First-principles data

formula & system & method & remark & result \\
\hline
one added water molecule (whole or as two hydroxyls) in amorphous In-Ga-Zn oxide (In:Ga:Zn = 2:3:1) & at a site beside a void where it rests at charge 0 as two hydroxyls, with O bonded to Zn at 2.03 Å, In at 2.17 Å, In at 2.49 Å, and O bonded to Zn at 2.00 Å, In at 2.18 Å, In at 2.29 Å, Fermi level at the conduction band minimum, against water vapour & DD-PBE0 & a learned potential made the glass; not checked against measurements, and a related check on crystals missed; without dispersion; one site in one model & E$_{form}$, charge state 0 -1.16 eV \\
low-density amorphous InGaZnO$_{4}$ (5.53 g/cm³) with one O atom replaced by Cl & at an O site originally bonded to In at 2.14 Å, In at 2.18 Å, In at 2.25 Å, In at 2.26 Å, Fermi level at the conduction band minimum, against ½Cl2 and ½O2 & DFT-HSE06 & a learned potential made the glass; not checked against measurements; one site in one model; the ion has left its site, so it's more like an interstitial near a neutral vacancy; in a larger cell the conduction band may take its electrons & E$_{form}$, charge state -1 1.66 eV \\
a vacancy of W in amorphous W2N & mean over sites & RPBE on r²SCAN geometries & not checked against measurements; a learned potential made the glass; sites were chosen for an easy hop of the host's atom & vacancy formation energy relative to bulk W 0.64 eV \\
vacant O site near the boundary between non-crystalline ZrO$_{2}$ and non-crystalline SiO$_{2}$ & 5.6 Å into the amorphous ZrO2 from interface 1, at a site bonded to 3 Zr, Fermi level at the VBM of amorphous ZrO2, against O2 molecules & DFT-r2SCAN & one site in one model; a lower structure may be missing; not checked against measurements & E$_{form}$(q = +2) -0.71 eV \\